Computed values

| Crystal | System | Theory | Remark | Result |
|---|---|---|---|---|
| non-crystalline SiO2 with 4.1 surface OH groups per square nanometer | reaction O-H* + Hf(NMe2)4 → O-Hf(NMe2)3* + HNMe2 (Hf(NMe2)4 = tetrakis(dimethylamido)hafnium) at a full inhibitor layer of butyl(dimethylamino)dimethylsilane (bound by SiMe2(nBu)(NMe2) + H* → SiC6H15* + C2H7N; 2.1 per nm²), less one molecule per cell,, 1.45 nm² surface unit cell, gas-phase pressure of 10 Pa | transition-state theory on r²SCAN+rVV10 | not checked against measurements; from a constrained structure, not a true saddle; one patch of a glass that a learned potential made; the slab has a lower form; with estimated vibrations | Arrhenius E_a of the reaction from the adsorbed state at 250 °C 0.09 eV; log10(ν / s⁻¹) of the reaction out of the adsorbed state at 250 °C 9.9; log10[k(250 °C)/s⁻¹] for the adsorbed precursor state reacting 9.0; log10(k_rev/s⁻¹) at 250 °C 2.6; log10 of the reaction probability per impingement at T = 250 °C -0.5 |
| amorphous Al2O3 with 7.2 OH per nm² | reaction O-H* + AlMe3 → O-AlMe2* + CH4 (AlMe3 = trimethylaluminium) at a full inhibitor layer of aniline (bound by aniline + OH* → C6H6N* + H2O; 4.5 per nm²), 1.11 nm² cell, gas at 10 Pa | transition-state theory on optB88-vdW//r²SCAN+rVV10 | not checked against measurements; one patch of a glass that a learned potential made; the slab has a lower form; with estimated vibrations | Arrhenius E_a of the reaction from the adsorbed state at 250 °C 1.11 eV; log10[k(250 °C)/s⁻¹] for the adsorbed precursor state reacting 2.4; log10(k_rev/s⁻¹) at 250 °C -1.6; log10 of the reaction probability per impingement at T = 250 °C -13.9 |
| bare W(110) | reaction MoOF4 → MoF4* + O* at a full inhibitor layer of aniline (bound by aniline → C6H6N* + ½ H2; 2.0 per nm²), 1.48 nm² cell, gas at 10 Pa | transition-state theory on r²SCAN+rVV10 | not checked against measurements; with estimated vibrations | Arrhenius E_a of the reaction from the adsorbed state at 400 °C 0.04 eV; log10(ν / s⁻¹) of the reaction out of the adsorbed state at 400 °C 13.2; log10[k(400 °C)/s⁻¹] for the adsorbed precursor state reacting 13.0; log10(k_rev/s⁻¹) at 400 °C 7.5; log10 of the reaction probability per impingement at T = 400 °C 0.0 |
| bare Ru(0001) surface | reaction Ru(dmbd)(CO)3 → Ru(dmbd)(CO)2* + CO* (Ru(dmbd)(CO)3 = tricarbonyl(2,3-dimethylbutadiene)ruthenium) at a full inhibitor layer of butanal (bound by butanal → C4H7O* + ½ H2; 3.8 per nm²), 1.57 nm² surface unit cell, gas-phase pressure of 10 Pa | transition-state theory on optB88-vdW//r²SCAN+rVV10 | not checked against measurements; an unconfirmed saddle; the inhibitors move aside, over an unknown barrier; the top may be a constrained point on the way into the layer; with estimated vibrations | Arrhenius E_a of the reaction from the adsorbed state at 250 °C 1.23 eV; log10[k(250 °C)/s⁻¹] for the adsorbed precursor state reacting -0.1; log10(k_rev/s⁻¹) at 250 °C -0.9; base-10 logarithm of the per-site forward rate in s⁻¹ at 250 °C, assuming no reverse reaction -8.3 |
| non-crystalline Si3N4 with 4.3 surface NH2 and 4.3 surface NH per square nanometer | reaction N-H* + MoCl5 → N-MoCl4* + HCl at a full inhibitor layer of pinacolborane (bound by HBpin + H* → BC6H12O2* + H2; 1.7 per nm²), less one molecule per cell,, 1.16 nm² surface unit cell, gas-phase pressure of 10 Pa | transition-state theory on optB88-vdW//r²SCAN+rVV10 | not checked against measurements; its edge-sharing tetrahedra may be unusually reactive; one patch of a glass that a learned potential made; the slab has a lower form; with estimated vibrations | Arrhenius E_a of the reaction from the adsorbed state at 400 °C 0.65 eV; log10[k(400 °C)/s⁻¹] for the adsorbed precursor state reacting 8.3; log10(k_rev/s⁻¹) at 400 °C 10.4; log10 of the reaction probability per impingement at T = 400 °C 0.0 |